Crystal  Space group  Case  Method  Calculated min. direct gap [eV]  experiment
monoclinic nickel diphosphide  C2/c  (100) biaxial strain, ε = -1.6%  HSEsol  1.394  unstrained NiP2 (monoclinic, C2/c): band gap 0.5 eV (polycrystal, thermal gap extrapolated to 0 K, resistivity vs temperature)
ScTaO4  Cmmm  -3% biaxial strain in the (100) plane, other dimensions held  HSE  4.118  -